Simulation summary

revPBE predicts that Ge_As in tetragonal Fe2As (P4/nmm, no. 129) (25% Ge doping) has a DOS within ~0.4 eV of EF of 0.948 states/eV per atom, a spin polarisation near the Fermi level of -52.29 %, a total spin moment per cell of 14.42 μB and a maximum site-projected spin moment of 2.492 μB.

rev-vdW-DF2 gives C_i× in orthorhombic RuB2 (calculated in a cell of 24 atoms) a DOS within ~0.4 eV of EF of 0.267 states/eV per atom.

r2SCAN meta-GGA gives Mg6CrZnO8 (P4/mmm, no. 123) a DOS within ~0.4 eV of EF of 0.068 states/eV per atom, a spin polarisation near the Fermi level of 90.25 % and a maximum site-projected spin moment of 3.189 μB.

DFT (PBE) predicts that EuAg3Au2 (Cmmm, no. 65) (remark: doubtful) has a DOS within ~0.4 eV of EF of 0.928 states/eV per atom and a spin polarisation near the Fermi level of 56.82 %.

rVV10 predicts that B_C in Si2CGe (P3m1, no. 156) (sublattice concentration 1/9) has a DOS within ~0.4 eV of EF of 0.188 states/eV per atom.

vdW-DF predicts that V_Hf× (next to 6 N) in Hf4CN3 (Pm-3m, no. 221) (calculated in a cell of 32 atoms) has a DOS within ~0.4 eV of EF of 0.222 states/eV per atom.

DFT (PBEsol) predicts that a neutral Si-on-C antisite in SnSi3CGe3 (R3m) (32-atom cell) has a DOS within ~0.4 eV of EF of 0.051 states/eV per atom.

DFT (PBEsol) predicts that Al substituting for Sn in SiSn (R-3m) (25% Al) has a DOS within ~0.4 eV of EF of 0.258 states/eV per atom.